First-principles data

BaCo2AsPO8 in R3, #146 by revPBE => volume 13.3 Å³ per atom